Computed values

formula	case	method	remark	total electron-impact ionization cross section at 10 eV [Å²]	total electron-impact ionization cross section at 12 eV [Å²]	total electron-impact ionization cross section at 15 eV [Å²]	total electron-impact ionization cross section at 20 eV [Å²]	total electron-impact ionization cross section at 30 eV [Å²]	total electron-impact ionization cross section at 50 eV [Å²]
gaseous InMe2(GeH3)	name: (germyl)dimethylindium	binary-encounter-Bethe (BEB) theory on Hartree-Fock orbitals with an ωB97M-V threshold	not checked against measurements	0.286	1.02	2.79	6.38	11.0	14.4
gaseous TaCl4(StBu)	name: (tert-butanethiolato)tetrachlorotantalum	binary-encounter-Bethe (BEB) theory on Hartree-Fock orbitals with an ωB97M-V threshold	not checked against measurements; Hartree-Fock's electronic state may differ from DFT's	0.0568	0.500	2.94	9.83	19.4	27.3
gaseous PHMe2	name: dimethylphosphine	binary-encounter-Bethe (BEB) theory on Hartree-Fock orbitals with an ωB97M-V threshold	not checked against measurements	0.230	0.694	1.64	3.92	7.16	9.60
gaseous GeMe3I	name: iodotrimethylgermane	binary-encounter-Bethe (BEB) theory on Hartree-Fock orbitals with an ωB97M-V threshold	not checked against measurements	0.551	1.74	4.02	8.23	13.6	17.4
gaseous AlH2(hmds)	name: (bis(trimethylsilyl)amido)dihydridoaluminium	binary-encounter-Bethe (BEB) theory on Hartree-Fock orbitals with an ωB97M-V threshold	not checked against measurements	0.187	0.727	3.10	10.0	19.7	27.3
gaseous SnMe2(NH2)2	name: diamidodimethyltin	binary-encounter-Bethe (BEB) theory on Hartree-Fock orbitals with an ωB97M-V threshold	not checked against measurements	0.189	0.708	2.10	5.47	10.2	14.1
gaseous IrO2H2	name: dihydridodioxoiridium	binary-encounter-Bethe (BEB) theory on Hartree-Fock orbitals with an ωB97M-V threshold	not checked against measurements; its ionization threshold is unsure; Hartree-Fock's electronic state may differ from DFT's	0.0126	0.141	0.508	1.84	4.36	6.69
gaseous LaH3	name: lanthanum trihydride	binary-encounter-Bethe (BEB) theory on Hartree-Fock orbitals with an ωB97M-V threshold	not checked against measurements; Hartree-Fock's electronic state may differ from DFT's	0.445	1.86	3.66	5.61	7.36	8.27